compound, space group, system, functional, remark, result
Hf2ZnN (hafnium zinc nitride), -, "(11-20) surface slab, about 10 Å thick (on the ordered crystal's own axes), with Mn for the outermost Zn", r²SCAN, -, magnetic moment per atom 0.3 μ_B/atom
CaCo6Sb4 (calcium cobalt antimonide), "P-6m2, No. 187", "neutral Co-site vacancy (10-fold site), 33-atom cell, from the pure elements", r2SCAN+rVV10, doubtful: it includes the strain energy of another functional's geometry, ΔE_f -0.1 eV
Ti5TaIr2, P-4m2, "neutral Ti vacancy (site 1 of 2), 32-atom cell, from the pure elements", GGA-PBEsol, -, ΔE_f 2.9 eV
intermetallic FePtPdNi, "I-4m2, No. 119", -, PET-OMat-S (machine-learned potential), without LO-TO splitting, highest phonon wavenumber at q = 0 (without LO–TO splitting) 244 cm⁻¹